Simulation summary

| Crystal | Space group | Case | Functional | Remark | Result |
|---|---|---|---|---|---|
| UMn4P2 | P42/mnm | (001) surface, 7.1 Å film | r2SCAN | doubtful | net magnetization 1.56 μB/atom |
| AlBaCuSi2 | I-4m2 | - | PBEsol | - | ΔE_f -0.35 eV per atom |
| Ge2TaZr2 | P4/mbm | - | r2SCAN | - | mean atomic volume 18.4 Å³ per atom |
| KO5RuSr2 | Immm | - | MACE-MPA-0 (machine-learned potential) | not the ground state | mean atomic volume 15.6 Å³ per atom |
| Al2NiTi(1 1 0) surface | P4/mmm | 10.0 Å slab | MS1 | - | E_vac − E_F 4.40 eV |
| ScAu5 | - | (010) film, about 8 Å thick, with Cu for the outermost Au | r2SCAN | - | E_vac − E_F 3.65 eV |
| Al4As3InSb2(0 1 0) surface | Cm | 8.4 Å slab | HSE06 | - | computed E_g^dir 1.838 eV |
| BiI6Na2Tl | R3 | neutral iodine vacancy (site 1 of 2), simulation box of 30 atoms | r2SCAN | - | total magnetic moment per cell 1 Bohr magnetons; largest single-site spin moment (m_max) 0.467 Bohr magnetons |